Calculated properties

formula & symmetry & case & functional & remark & result \\
\hline
HfO$_2$ glass & - & reaction Hf-O + NH3 → Hf-NH2 + H-O of one molecule with one Hf-O bond, at one 3.55 Å bond picked for a low transition state, with the attacked Hf bonded to 6 O, and the leaving O to 3 Hf at angles of 85°, 95° and 126° to the bond & r2SCAN+rVV10 & a learned potential made the glass; other bonds change too; the attacked bond doesn't fully break; counted from a lower form of the glass & zero-point energy correction to the transition-state energy relative to the free gas and the empty glass 0.00 eV; ZPE(products) − ZPE(free reactant molecule) − ZPE(empty glass) 0.12 eV \\
gaseous AlF2Cl & - & name: chlorodifluoroaluminium & CCSD(T)//ωB97X-D3(BJ) & - & vertical ionization potential 12.87 eV; adiabatic ionization energy 12.23 eV \\
aqueous conversion of [Fe(C6H5N3)(H2O)5]³⁺ (octahedral, sextet, ligand bound by 1 ring N, protonated at ring N) to [Fe(C6H6N3)(OH)(H2O)4]³⁺ (octahedral, sextet, ligand bound by 1 ring N, protonated at ring N ×2) & - & balanced by liquid water; ligand, in any protonation state: benzotriazole & LC-ωPBE-D3(BJ)/SMD//B3LYP-D4 with no outer waters & not checked against measurements & standard Gibbs energy change at 25 °C 26.5 kJ mol⁻¹ \\
α-cristobalite SiO2(101) with 4.9 single silanols per nm² & - & Cl atom (in ClH2HfO2; bonded to Hf; accepting an H bond from O) of the adsorbed product of the step O-HfCl2(OH)* + H2O → O-HfCl(OH)2* + HCl (earlier: HfCl4 binds at O-H and loses Cl as HCl, then H2O replaces the grafted group's Cl with OH, releasing HCl), coverage 0.61 per nm² & r2SCAN on r2SCAN+rVV10 geometries & the product may have lower forms & ground-state Bader charge of Cl -0.67 e; Bader charge on Cl in the core-hole state, including the charge of the hole 0.08 e; change in adsorbate Bader electron population from the ground state to the core-hole state (overestimates electron transfer) 0.15 \\
CH$_3$O adsorbed on IrSi(011) with Si termination (axes b < a < c) & - & 1.57 nm² cell & optB88-vdW//rev-vdW-DF2 & not checked against measurements; the surface itself rearranges; may be far too high, as forms that rebuild the surface were set aside & average formation energy ΔE$_{form}$ per adsorbed species at 12.7 adsorbates/nm², with gaseous CH$_4$, H$_2$O and H$_2$ as references 0.83 eV \\
*SiH$_3$I → *SiH$_3$ + *I on t-WSi$_2$(112) (tetragonal phase, Si-terminated) & - & - & harmonic transition-state theory on rev-vdW-DF2 & this method missed its lab check on barriers & log10 of the forward rate constant in s⁻¹ at 200 °C 10.9; log10 of the forward rate constant in s⁻¹ at 300 °C 11.1; log10 of the forward rate constant in s⁻¹ at 400 °C 11.2; log10 k$_b$ (s⁻¹ per site, unit coverages) at 300 °C -0.5; log10 of the reactive uptake coefficient per gas-surface collision at T = 300 °C -0.6 \\
the aqueous cleavage of the Ge-H bond of Ge(SiH3)3-H (a cluster model of SiGe) by HF & - & 3 further explicit waters, etchant at 1 mol/L, direct path with no adduct & DLPNO-CCSD(T)/CBS//B3LYP-D4 plus ωB97M-V/SMD solvation & this method missed its lab check; ωB97M-V's barriers for Ge and SiGe are far above those from measured etch rates & ΔG‡ at 25 °C (maximum rise in G from the reactants or any prior minimum) 168.4 kJ mol⁻¹; log10 of the reaction rate per bond in 1/s from the Eyring equation at 25 °C with 1 M etchant -16.7 \\
bare C54-phase TiSi$_2$(001) & - & Cl atom (bonded to Ti of the surface) of reacted SiCl4 (split into Cl3Si (on Si and Ti) and Cl (on Ti)), coverage 0.64 per nm² & r2SCAN+rVV10 & the thin slab distorts; the surface is metastable, as it has a lower form; other products may be lower & chlorine–titanium bond distance to the surface 2.27 angstrom; height h above the top non-H atom of the adsorbate-free slab 2.4 angstrom \\
reaction Ni(CH3N(CH3)CHCH(CH3)O)(dmap)* → Ni(dmap)* + CH3N(CH3)CHCH(CH3)O* on Si-terminated NiSi2(111) & - & dmap: 1-dimethylamino-2-propoxide & r2SCAN+rVV10//rev-vdW-DF2 & the same calculation in rev-vdW-DF2 missed its lab check; an earlier saddle may be higher & transition-state energy relative to the adsorbed reactant 0.31 eV \\
the reaction AlHCl2* → AlCl2* + H* on Mo(110) & - & - & harmonic transition-state theory on optB88-vdW//rev-vdW-DF2 & the same calculation in rev-vdW-DF2 missed its lab check on barriers & log10 of the forward rate constant in s⁻¹ at 200 °C 12.4; log10 of the forward rate constant in s⁻¹ at 300 °C 12.6; log10 of the forward rate constant in s⁻¹ at 400 °C 12.7; log10 k$_b$ (s⁻¹ per site, unit coverages) at 300 °C 10.9; log10 of the reactive uptake coefficient per gas-surface collision at T = 300 °C 0.0 \\
free-standing 2H-WS$_2$ monolayer with Ag at the S site & - & - & dielectric-dependent range-separated hybrid r2SCAN & such values missed their lab check & (+1/0) CTL above the VBM 1.23 eV; (+1/0) CTL below the CBM 1.70 eV; (+1/0) charge transition level relative to the vacuum level -5.20 eV; (0/-1) CTL above the VBM 2.32 eV; (0/-1) CTL below the CBM 0.61 eV; (0/-1) charge transition level relative to the vacuum level -4.12 eV \\
ZrAu$_4$ & #62 & r2SCAN structure, axes b < a < c & r2SCAN + Boltzmann transport with a constant mean free path & not checked against measurements & relative resistivity change in a transverse magnetic field (orbital effect, averaged over three axes, B times mean free path of 100 T nm) 2.0 %; relative resistivity change in a transverse magnetic field (orbital effect, averaged over three axes, B times mean free path of 1000 T nm) 49 %; orbital Δρ/ρ (B ∥ I, three-axis average, Bℓ = 100 T nm) 1.1 %; orbital Δρ/ρ (B ∥ I, three-axis average, Bℓ = 1000 T nm) 20 % \\
RuAl & #221 & vacancy-mediated migration of iron, on Al's site, paired with a vacancy of Al & PBEsol on r2SCAN geometries & not checked against measurements; the vacancy wasn't relaxed in its final electronic state & impurity–vacancy binding energy (positive if attractive) -0.06 eV \\
amorphous indium gallium oxide with an atomic In:Ga ratio of 3:1 & - & In atom (bonded to 6 O; 3.08 Å from the defect) at interstitial H (charge -1; as a hydroxyl; nearest metals In at 2.6 Å, Ga at 2.6 Å, In at 2.8 Å, In at 2.8 Å and In at 3.1 Å) & HSE06 on r2SCAN geometries & such values missed their lab check, which had only other elements; a learned potential made the glass; it may ionize in a larger cell; metals trap two of the electrons, and in HSE06 such forms are almost never as stable as charge +1; includes a lasting rearrangement of the glass & ¹¹⁵In NQCC (C_Q) 121 MHz \\
sandwich of non-crystalline Al$_2$O$_3$ between TiN(001) slabs (oxygen content raised by 5.2 atoms per nm²) & - & Al atom (bonded to 5 O at 1.75 to 1.99 Å; 4.0 Å into the amorphous Al2O3 from the electrode's outer plane) in a stack & LAK ΔSCF on r2SCAN geometries & atoms' shifts narrowly missed their lab check; one small model of the interface; the stack has a lower, rebuilt form; the shift's zero is unsure by a few tenths of an eV; the frozen core made Al's shifts 12% off in test molecules & Al 2p core-electron binding energy shift (ΔCEBE), zeroed at the mean for amorphous Al$_2$O$_3$ lying 3 to 5.5 Å from the metal -0.32 eV \\
Si0.5Ge0.5(100)-(2×1), with one H on each dimer atom & - & band of the Ge-H stretch of GeH bonded to three Si (mixed with the Ge-H stretch of GeH bonded to Ge and two Si; one mode per cell), 1.2 nm² cell & PBEsol & not checked against measurements; one random arrangement of the alloy; rough, from few k-points & in-plane IR intensity per cell (x + y) 34 km/mol \\